{"compound": "ReWS3Se", "space_group": "No. 156", "method": "HSE06", "net magnetic moment μ [μ_B/atom]": 0.15}
{"compound": "Ir2P", "space_group": "Fm-3m", "system": "Se substituting for P, 1 in 8", "method": "PET-MAD-S 1.6 (machine-learned potential)", "substitution energy E_sub [eV]": 3.16}
{"compound": "monoclinic WP2(100) surface", "system": "slab thickness = 3.7 Å", "method": "PBEsol", "E_vac − EF [eV]": 4.73}
{"compound": "Nb8C5N", "space_group": "No. 65", "method": "PET-OMAD-S (machine-learned potential)", "transverse elastic wave velocity in the polycrystal [km/s]": 4.119, "elastic Debye temperature θD [K]": 592.2}